A surface Hf atom (bonded to 6 O, and to O of the adsorbate; 1.6 Å below the adsorbate-free surface's top heavy atom) beside reacted atomic O (turned into H2NO (with NH2 from the slab, on Hf)) on aminated monoclinic HfO2(001), with 3.8 bridging NH2 and 3.8 bridging OH per nm² (coverage 0.95 per nm²) was studied in r2SCAN ΔSCF on r2SCAN+rVV10 geometries (remark: its lab check passed, but had no case like this; the surface is metastable, as it has a lower form; its calibration, in a metal, may not carry over; other products may be lower; less sure for a transition metal in a compound), where its E$_{B}$(Hf 4f7/2) (adsorbate-free surface E$_{vac}$ = 0, calibrated to one experimental line) equals 20.78 eV.